Calculated properties

| Formula | Symmetry | Case | Theory | Remark | E_f [eV atom⁻¹] |
|---|---|---|---|---|---|
| tetragonal Br5 Cs2 O1 W1 | I4mm | - | r2SCAN+rVV10 | doubtful: it includes the strain energy of another functional's geometry | -1.68 |
| La4Pd3Rh | Cm | Cc order | DFT (PBEsol) | - | -0.76 |
| TaRu | Cmcm | - | DFT (PBEsol) | - | -0.21 |
| Zr2TiNi4Si4 | Imm2 | - | MACE-MPA-0 (machine-learned potential) | - | -0.85 |